DFT results

Co2NiSb6 [P-31m, trigonal] / r²SCAN / absorptive part ε2 of the interband dielectric function averaged from 800 to 2500 nm: 27
Au5Si [P1, triclinic] / r²SCAN / absorptive part ε2 of the interband dielectric function averaged from 800 to 2500 nm: 44
Y2InAs [R-3m] / r2SCAN+rVV10 / absorptive part ε2 of the interband dielectric function averaged from 800 to 2500 nm: 12
ZrFe2SiP [I4mm] / r²SCAN / absorptive part ε2 of the interband dielectric function averaged from 800 to 2500 nm: 32
La2Rh2Cu [Immm, orthorhombic] / r²SCAN / absorptive part ε2 of the interband dielectric function averaged from 800 to 2500 nm: 28
ScZr2NiCu2Al3 [Amm2, orthorhombic] / r²SCAN / absorptive part ε2 of the interband dielectric function averaged from 800 to 2500 nm: 35
ScZr4Te8 [R-3m] / r2SCAN+rVV10 / absorptive part ε2 of the interband dielectric function averaged from 800 to 2500 nm: 9.5
Ti5Al2C3 MAX phase / r²SCAN / absorptive part ε2 of the interband dielectric function averaged from 800 to 2500 nm: 25
Sc3ZnAl3Si2 [P-62m] / r²SCAN / absorptive part ε2 of the interband dielectric function averaged from 800 to 2500 nm: 30
Sc5Sb [Cmmm, orthorhombic] / r²SCAN / absorptive part ε2 of the interband dielectric function averaged from 800 to 2500 nm: 34
Mg3Pd5 [Cmmm] / r²SCAN / absorptive part ε2 of the interband dielectric function averaged from 800 to 2500 nm: 23
Cr3Si-type Ti3Pt / r²SCAN / absorptive part ε2 of the interband dielectric function averaged from 800 to 2500 nm: 52
NbV2Ru3 [P4/mmm, tetragonal] / r²SCAN / absorptive part ε2 of the interband dielectric function averaged from 800 to 2500 nm: 51
Pd6GeBi2 [Immm, orthorhombic] / r²SCAN / absorptive part ε2 of the interband dielectric function averaged from 800 to 2500 nm: 38
La2Pt3InSn4 [P-4m2, tetragonal] / r²SCAN / absorptive part ε2 of the interband dielectric function averaged from 800 to 2500 nm: 23
Zr5Pb3Sb [P63/mcm] / r²SCAN / absorptive part ε2 of the interband dielectric function averaged from 800 to 2500 nm: 32